- α-TiCr2, substitutional Ca impurity at the Ti site, 1 of 8 replaced: PBEsol substitution energy 3.86 eV
- rock salt YN, substitutional Mg impurity at the Y site, 1 of 16 replaced: PBEsol substitution energy 3.53 eV
- monoclinic ordered Cd0.375Hg0.625Se (Pm), substitutional Zn impurity at the Cd site (site 1 of 3), 1 of 6 replaced: MS1 (remark: doubtful: it includes the strain energy of another functional's geometry) substitution energy 0.00 eV
- tetragonal BaCrO4 (I4_1/a), substitutional Mo impurity at the Cr site, 1 of 10 replaced: HSE06 substitution energy -2.02 eV
- sphalerite (ZnS), substitutional Sn impurity at the Zn site, 1 of 16 replaced: LDA (remark: doubtful: it includes the strain energy of another functional's geometry) substitution energy 2.30 eV
- rhombohedral In3GaP2As2 (R3m), substitutional Sb impurity at the As site (site 3 of 4), 1 of 12 replaced: PBEsol (remark: doubtful: it relaxed to a cell whose proportions differ from the given one's by over 8%) substitution energy 0.62 eV
- Sr3Nb4O12 (Im-3), Hf substituting for Nb, 1 in 8: HSE06 substitution energy -2.45 eV
- BaRh3Ge2 (P6/mmm), Y substituting for Ba, 1 in 6: HSE06 substitution energy -0.77 eV
- Nb5Si3 (P63/mcm), V substituting for Si, 1 in 12: PBEsol substitution energy 2.55 eV
- purple plague (AuAl2), substitutional Hf impurity at the Au site, 1 of 16 replaced: PBEsol (remark: doubtful) substitution energy 3.10 eV
- 6R-TaSe2 (R3m), substitutional As impurity at the Se site (site 1 of 4), 1 of 16 replaced: PET-OMat-S (machine-learned potential) (remark: doubtful: it includes the strain energy of another functional's geometry) substitution energy 1.16 eV
- BaCaPb (Pnma), In substituting for Pb, 1 in 8: PBEsol (remark: doubtful) substitution energy 0.99 eV
- rhombohedral MgPb3S2Se2 (R3m), substitutional Ge impurity at the Pb site (next to 6 S), 1 of 12 replaced: r2SCAN substitution energy 1.14 eV
- InNbO4 (P2/c), Mo substituting for Nb, 1 in 4: r²SCAN+D3(BJ)-ATM substitution energy 3.40 eV
- orthorhombic SnZnCrSe4 (Imma), substitutional Ge impurity at the Sn site, 1 of 4 replaced: PBEsol substitution energy 0.14 eV
- orthorhombic TiHfCN (Pmm2), substitutional Bi impurity at the Ti site (next to 2 C and 4 N), 1 of 8 replaced: SCAN+rVV10 (remark: doubtful: it includes the strain energy of another functional's geometry) substitution energy 7.89 eV
- C15 TiCo2 (Fd-3m), Pt substituting for Co, 1 in 16: SOGGA substitution energy -0.32 eV
- A15 V3Al, substitutional Ti impurity at the Al site, 1 of 8 replaced: PET-OMat-S (machine-learned potential) substitution energy 0.73 eV
- cubic Cu3N (Pm-3m), substitutional Sb impurity at the Cu site, 1 of 24 replaced: r²SCAN+SOC (remark: doubtful) substitution energy 1.58 eV
- orthorhombic ordered In0.625Al0.375Sb (Amm2), substitutional Sn impurity at the Sb site (site 4 of 6), 1 of 16 replaced: optB86b-vdW (remark: doubtful: it includes the strain energy of another functional's geometry) substitution energy 0.71 eV
- RhNiSi2 (P4mm), Sb substituting for Si (next to 4 Ni, 2 Rh and 4 Si), 1 in 16: r2SCAN substitution energy 1.40 eV
- monoclinic InAl2As3 (Cc), substitutional Pb impurity at the Al site (site 1 of 2), 1 of 12 replaced: r2SCAN (remark: doubtful) substitution energy 2.09 eV
- cubic Mg2Sc6CO (Fm-3m), substitutional Zn impurity at the Mg site, 1 of 6 replaced: PBEsol substitution energy -0.67 eV
- rhombohedral NaInSe2 (R-3m), substitutional Si impurity at the In site, 1 of 7 replaced: PET-OMat-S (machine-learned potential) substitution energy 1.28 eV